orthorhombic TaNCl (Pmmn), compare: mixture
functional: DFT-PBEsol
volume calculated with the PBEsol functional: 18.32 Å^3/atom
PBEsol formation energy: -1.281 eV atom⁻¹